Computed values

The (010) surface of In2Ga3As5 [Cm] (4.1 Å film) was studied in hybrid DFT (HSE06), where its IP equals 5.59 eV.
Within HSEsol, the (11-20) surface plane of trigonal InGaAlAs3 [#156] (film thickness 10.3 Å) is found to have an IP of 5.53 eV.
Within rev-vdW-DF2, a sheet of WMoTe4 [Pmma] (1 layer) is found to have an IP of 5.00 eV.
Within DFT (r2SCAN), the (001) surface plane of rutile-type ZrO2 (film thickness 8.1 Å) is found to have an IP of 5.38 eV.
The (100) surface plane of tetragonal GaNbO4 [#119] (film thickness 7.6 Å) was studied in HSE06@PBE, where its IP equals 8.41 eV.
Within DFT (r2SCAN), the (11-20) surface of WSiC2 [R3m] (6.2 Å film) is found to have an IP of 4.76 eV.
Within r²SCAN+rVV10, the (100) surface of PbSbO2Cl [Cmcm] (5.7 Å film) is found to have an IP of 6.50 eV.
Within r²SCAN+D3(BJ), a two-dimensional (2D) nanosheet of tetragonal CdTeMoO6 [#113] (2-layer slab) is found to have an IP of 8.29 eV.